Compound	Space group	Case	Method	Remark	Result
Sr3Al3Ge2SbO14	P321	electrons	HSE06+SOC	-	maximum power factor per unit relaxation time (PF/τ) at room temperature 2.7 ×10¹⁰ W/(m K² s); maximum power factor per unit relaxation time (PF/τ) at 600 K 7.4 ×10¹⁰ W/(m K² s); maximum power factor per unit relaxation time (PF/τ) at 900 K 13 ×10¹⁰ W/(m K² s)
cubic FeN	No. 216	temperature: 300 K	r²SCAN	These force constants put the top of the spectrum at 581 cm⁻¹, where frozen waves give 616, so the fit is doubtful	lattice contribution to the thermal conductivity 150 W/mK; κ_lat without phonon-isotope scattering 150 W/mK; phonon thermal conductivity κ_ph in grains of size 100 nm 38 W/mK; lattice thermal diffusivity (D_lat) 51 mm²/s; C_V 2.87 MJ/(m³ K); heat-capacity-weighted relative anharmonic linewidth (% of phonon frequency) 0.26